With r²SCAN, we obtain for Ni<sub>2</sub>CuAu (space group I-4m2, #119) a NN Ni–Au separation of 2.60 Å, a NN Ni–Cu separation of 2.60 Å and a smallest nickel–nickel separation d<sub>min</sub> of 2.60 Å.

With r²SCAN, we obtain for ordered Cu<sub>3</sub>Ga<sub>0.5</sub>Al<sub>0.5</sub> (space group P-6m2, #187) a smallest copper–copper separation d<sub>min</sub> of 2.56 Å, a NN Cu–Al separation of 2.58 Å and a NN Cu–Ga separation of 2.58 Å.

With r²SCAN, we obtain for Sc4PdTe (space group Pnma) a NN Sc–Pd separation of 2.70 Å and a NN Sc–Te separation of 2.96 Å.

With r²SCAN, we obtain for Co<sub>3</sub>Al<sub>2</sub>Si<sub>3</sub> (space group P-1, #2) a NN Co–Si separation of 2.23 Å and a NN Co–Al separation of 2.38 Å.

With r²SCAN, we obtain for Y<sub>5</sub>GeS<sub>5</sub> (space group C2/m, #12) a NN Y–S separation of 2.72 Å and a NN Y–Ge separation of 2.79 Å.

Calculations on Ca<sub>2</sub>CdSb<sub>2</sub> (space group Cmc2<sub>1</sub>, #36) with r2SCAN+rVV10 yield a NN Cd–Sb separation of 2.82 Å and a NN Ca–Sb separation of 3.13 Å.

Calculations on Ac<sub>3</sub>AsS<sub>5</sub>Cl<sub>2</sub> (space group Cc, #9) with r2SCAN+rVV10 yield a NN As–S separation of 2.27 Å, a NN Ac–S separation of 2.90 Å and a NN Ac–Cl separation of 3.02 Å.

With r²SCAN, we obtain for Ag<sub>3</sub>TeF<sub>8</sub> (space group C222, #21) a NN Te–F separation of 2.07 Å and a NN Ag–F separation of 2.11 Å.

With r2SCAN+rVV10, we obtain for Rb8Sb2Se (space group Immm) a NN Rb–Se separation of 3.40 Å, a smallest rubidium–rubidium separation d<sub>min</sub> of 3.61 Å and a NN Rb–Sb separation of 3.72 Å.

With r2SCAN+rVV10, we obtain for SrCaSb (space group I4/mmm, #139) a NN Ca–Sb separation of 3.32 Å and a NN Sr–Sb separation of 3.37 Å.

Calculations on Ca3In8 (space group C2/m) with r²SCAN yield a smallest indium–indium separation d<sub>min</sub> of 2.85 Å and a NN Ca–In separation of 3.34 Å.

Calculations on CeIn2GaI6 (space group R3) with r2SCAN+U yield a NN Ce–I separation of 3.14 Å, a NN Ga–I separation of 3.25 Å and a NN In–I separation of 3.46 Å.